Calculated properties

Hf4Ir3Cu (Pmm2), neutral Ir vacancy (site 1 of 3), 32-atom cell, from the pure elements
functional: r2SCAN+SOC
remark: doubtful: it includes the strain energy of another functional's geometry
formation energy: 2.83 eV

ordered Sc0.5Al0.5N (R3m, No. 160), neutral Sc-site vacancy (VSc) (site 1 of 2), pure-element reservoirs, 32-atom supercell
functional: SevenNet-l3i5 (machine-learned potential)
formation energy: 8.85 eV

ordered Sc5Sb1.5As1.5 (P-62m, No. 189), neutral antisite Sc on the As sublattice (ScAs), pure-element reservoirs, 32-atom supercell
functional: DFT (LDA)
remark: doubtful: it includes the strain energy of another functional's geometry
formation energy: 3.74 eV

Rh4CuAl3 (R-3m), neutral Cu vacancy, 32-atom cell, from the pure elements
functional: DFT-PBEsol
formation energy: 1.49 eV

C2SV4Zn (P-6m2, No. 187), neutral Zn-site vacancy (v_Zn), pure-element reservoirs, 32-atom supercell
functional: DFT-PBEsol
formation energy: 2.28 eV

ordered CsCl0.25I0.75 (Cmmm, No. 65), neutral I self-interstitial (I_i), pure-element reservoirs, 32-atom supercell
functional: DFT-r2SCAN
remark: doubtful: the cell, or its vacuum, may be too small for this result
formation energy: 0.51 eV

PbFCl-type cerium(III) oxychloride, neutral Li interstitial defect (Li_i), pure-element reservoirs, 24-atom supercell
functional: DFT-r2SCAN
remark: doubtful: it includes the strain energy of another functional's geometry
formation energy: -0.19 eV

Hf3GeO8 (P2/m), neutral O vacancy (site 4 of 4), 24-atom cell, from the pure elements
functional: DFT-HSE06
formation energy: 7.02 eV

intermetallic Pd5CuGa6 (C2/m, No. 12), neutral Pd-site vacancy (VPd) (site 2 of 3), pure-element reservoirs, 36-atom supercell
functional: DFT-PBEsol
formation energy: 1.01 eV

intermetallic MgTi2Sn (P4/mmm, No. 123), neutral Mg-site vacancy (VMg), pure-element reservoirs, 32-atom supercell
functional: DFT-HSE06
remark: doubtful: it includes the strain energy of another functional's geometry
formation energy: 1.55 eV

N2PbS2 (P212121, No. 19), neutral antisite S on the Pb sublattice (SPb), pure-element reservoirs, 40-atom supercell
functional: mBEEF
remark: doubtful: it includes the strain energy of another functional's geometry
formation energy: 2.43 eV

Be2SSe4Zn3 (Cm, No. 8), neutral S self-interstitial (S_i), pure-element reservoirs, 30-atom supercell
functional: r2SCAN+SOC
remark: doubtful: it includes the strain energy of another functional's geometry
formation energy: 1.48 eV

intermetallic Ca5Mg4Y (P4/mmm, No. 123), neutral Ca-site vacancy (VCa) (site 3 of 3), pure-element reservoirs, 40-atom supercell
functional: DFT-r2SCAN
formation energy: 1.58 eV

intermetallic Mg14NiSn (Amm2, No. 38), neutral Mg-site vacancy (VMg) (site 2 of 7), pure-element reservoirs, 32-atom supercell
functional: BLYP
remark: doubtful: it includes the strain energy of another functional's geometry
formation energy: 0.45 eV

intermetallic Fe7Pt (Im-3m, No. 229), neutral Fe-site vacancy (VFe) (next to 6 Fe and 2 Pt), 32-site supercell, μ_Pt at the Pt-rich limit
functional: GAM
remark: doubtful: it includes the strain energy of another functional's geometry
formation energy: 2.51 eV

chromium cobalt boride (Cr2CoB2) (P4/mbm, No. 127), neutral Co-site vacancy (VCo), pure-element reservoirs, 40-atom supercell
functional: DFT-PBEsol
formation energy: 2.30 eV